First-principles data

Compound, System, Theory, Remark, Quadrupole coupling C_Q of ¹⁷O [MHz]
amorphous-phase InGaZnO4, "O atom (bonded to 2 In, 1 Ga and 1 Zn; 4.00 Å from the defect) at interstitial H (charge -1; as H on metal; nearest metals Zn at 1.7 Å, In at 1.8 Å, Ga at 2.9 Å, Zn at 3.0 Å and In at 3.2 Å)", HSE06 on r²SCAN geometries, such values missed their lab check; a learned potential made the glass; usually not the lowest form at this charge; includes a lasting rearrangement of the glass, 1.49